Computed values

According to PBE, the (11-20) face of TiSiC2 [P6_3mc] (4.8 Å film) (remark: doubtful: it includes the strain energy of another functional's geometry) has a surface energy of 2.1 J m-2.
At the r2SCAN level, the (110) surface of NiSiAs [F-43m] (7.9 Å film) (remark: doubtful: it includes the strain energy of another functional's geometry) shows a surface energy of 0.6 J m-2.
At the PET-MAD-S 1.6 (machine-learned potential) level, the (10-10) face of tantalum niobium carbide (TaNb2C3) [P-3m1] (5.5 Å film) shows a surface energy of 3.5 J m-2.
According to r2SCAN, the (100) face of gallium aluminum arsenide (GaAl2As3) [I-4m2] (6.0 Å film) (remark: doubtful: it includes the strain energy of another functional's geometry) has a surface energy of 0.9 J m-2.
At the r2SCAN+SOC level, the (110) surface of HfTiGe2Si2 [F222] (6.5 Å film) (remark: doubtful: it includes the strain energy of another functional's geometry) shows a surface energy of 1.5 J m-2.
At the PBE level, the (11-20) surface of SiC [P3m1] (4.6 Å film) (remark: doubtful: it includes the strain energy of another functional's geometry) shows a surface energy of 2.5 J m-2. When SiC (phase not stated) is measured, the mean surface energy is 2.8 J/m² (ceramic).
According to PBE, the (001) surface of RuO2 [P42/mnm] (10.8 Å film) (remark: doubtful: it includes the strain energy of another functional's geometry) has a surface energy of 1.7 J m-2.
According to PBE, the (100) face of Ti2SeS [Imm2] (8.4 Å film) has a surface energy of 1.3 J m-2.
According to PBE, the (001) face of monoclinic WMgO4 (5.0 Å film) has a surface energy of 0.7 J m-2.
According to PBE, the (010) face of Al6As4SbP [Cm] (6.1 Å film) has a surface energy of 0.8 J m-2.
According to PBEsol, the (100) face of Ag-Pd-Sn compound Ag2PdSn [Pmn2_1] (7.0 Å film) has a surface energy of 0.9 J m-2.
According to PET-OMat-S (machine-learned potential), the (11-20) face of Zn3Cd2S3Se2 [R3m] (3.9 Å film) has a surface energy of 0.2 J m-2.
At the r2SCAN level, the (010) face of lanthanum tantalum oxide (LaTaO4) [P2/c] (11.3 Å film) shows a surface energy of 0.7 J m-2.
According to PBE, the (110) face of yttrium scandium nitride (YScN2) [P4/mmm] (7.1 Å film) has a surface energy of 1.0 J m-2.
According to r2SCAN, the (100) face of In2NAs [Pmn2_1] (5.8 Å film) has a surface energy of 0.6 J m-2.
At the AM05 level, the (11-20) face of aluminum nitride (AlN) (9.4 Å film) shows a surface energy of 2.5 J m-2.
At the r2SCAN+D3(BJ) level, the (100) face of tetragonal double perovskite GaSr2SbO6 (11.0 Å film) (remark: doubtful: it includes the strain energy of another functional's geometry) shows a surface energy of 1.6 J m-2.
At the PET-OMat-S (machine-learned potential) level, the (010) surface of MgAl2 [Cmmm] (12.6 Å film) shows a surface energy of 0.7 J m-2.
At the r2SCAN level, the (100) face of orthorhombic CuSe2 (7.6 Å film) (remark: doubtful: it includes the strain energy of another functional's geometry) shows a surface energy of 0.5 J m-2.
At the PET-OMat-S (machine-learned potential) level, the (100) face of magnesium iron fluoride (MgFeF4) [Cmmm] (10.0 Å film) shows a surface energy of 0.6 J m-2.
According to PBE, the (001) face of B1 PbTe (9.6 Å film) (remark: doubtful: it includes the strain energy of another functional's geometry) has a surface energy of 0.2 J m-2.
At the RPBE+D3 level, the (0001) face of alpha-quartz SiO2 (5.5 Å film) (remark: doubtful: it includes the strain energy of another functional's geometry) shows a surface energy of 2.1 J m-2. When SiO2 (quartz, P3121) is measured, the mean surface energy is 0.78 J/m² (powder).
At the PBEsol level, the (001) face of bcc Fe [Im-3m] (4.2 Å film) (remark: doubtful: it includes the strain energy of another functional's geometry) shows a surface energy of 2.9 J m-2. In the lab, Fe (Im-3m) shows a mean surface energy of 2.1 J/m² (generally measured just below the melting point).
At the AM05 level, the (001) face of Ti-Au compound TiAu2 [I4/mmm] (4.2 Å film) (remark: doubtful: it includes the strain energy of another functional's geometry) shows a surface energy of 1.8 J m-2.